{"compound": "rock salt TiN", "space_group": "Fm-3m", "method": "DFT (PBE)", "bulk modulus [GPa]": 276, "expt.": "bulk modulus = 277 GPa"}
{"compound": "Fe9Pt2Co", "space_group": "P4/mmm", "method": "PET-OMat-S (machine-learned potential)", "bulk modulus [GPa]": 166}